| crystal | symmetry | functional | result |
|---|---|---|---|
| nantokite (copper monochloride) | - | r²SCAN | n(Cu 3d) per atom summed over filled states 9.9; barycentre of the filled part of the Cu 3d band referenced to the valence band edge E_v -1.30 eV; n(Cl 3p) per atom summed over filled states 5.6; barycentre of the filled part of the Cl 3p band referenced to the valence band edge E_v -5.67 eV |
| Ca2Pd6Ge | R-3m | r²SCAN | elastic constant C11 161 GPa; elastic constant C12 78.6 GPa; elastic constant C13 103 GPa; elastic constant C33 151 GPa; elastic constant C44 35.5 GPa; elastic constant C14 -1.0 GPa |
| La4AuBr5 | C2/m | r2SCAN+rVV10 | real permittivity ε′ at 633 nm 0.87; ε″(633 nm) 4.6 |
| V2CrIr5 | Pbam | r²SCAN | EFG tensor eigenvalue V_zz for V -0.58 ×10²¹ V/m²; EFG asymmetry parameter η at the V site 0.14; V quadrupolar coupling magnitude 0.724 MHz; highest pure quadrupole resonance frequency of vanadium 0.155 MHz; EFG tensor eigenvalue V_zz for Cr 2.03 ×10²¹ V/m²; EFG asymmetry parameter η at the Cr site 0.35 |
| Zn2Ga3Al2 | Immm | r²SCAN | Zn 3d projected DOS at the Fermi level (states/eV per Zn atom) 0.010; Ga 4s projected DOS at the Fermi level (states/eV per Ga atom) 0.086; Ga 4p projected DOS at the Fermi level (states/eV per Ga atom) 0.25; Al 3p projected DOS at the Fermi level (states/eV per Al atom) 0.25 |
| CsReCl4 | Ama2 | r2SCAN+rVV10 | pressure coefficient of the band gap dE_g/dP -12.8 meV/GPa; computed band gap volume deformation potential 0.23 eV; computed direct-gap volume deformation potential a_V 0.18 eV; bulk modulus B 17.9 GPa |
| Mg2I3Br | C2/m | r²SCAN | electronic band gap at the r2SCAN level without SOC 4.02 eV |
| Y6SbP3S2 | C2/m | r²SCAN | Y 4d projected DOS at the Fermi level (states/eV per Y atom) 0.45; Sb 5s projected DOS at the Fermi level (states/eV per Sb atom) 0.002; Sb 5p projected DOS at the Fermi level (states/eV per Sb atom) 0.12; P 3p projected DOS at the Fermi level (states/eV per P atom) 0.069; S 3p projected DOS at the Fermi level (states/eV per S atom) 0.063 |
| LaCu3Rh4O12 | Im-3 | r2SCAN+U | La 5d projected DOS at the Fermi level (states/eV per La atom) 0.013; La 4f projected DOS at the Fermi level (states/eV per La atom) 0.016; Cu 3d projected DOS at the Fermi level (states/eV per Cu atom) 0.012; Rh 4d projected DOS at the Fermi level (states/eV per Rh atom) 0.38; O 2p projected DOS at the Fermi level (states/eV per O atom) 0.12 |
| Fe(VO)2(PO4)2 | P21/c | r2SCAN+U | electron band mass 6.70 mₑ |
| Rb2BaSnTe4 | I-42m | r2SCAN+rVV10 | energy separation between the two highest valence bands 0.02 eV |
| CoPtZn2 | Fm-3m | r²SCAN | Co 3d projected DOS at the Fermi level (states/eV per Co atom) 0.38; Pt 5d projected DOS at the Fermi level (states/eV per Pt atom) 0.13; Zn 3d projected DOS at the Fermi level (states/eV per Zn atom) 0.011 |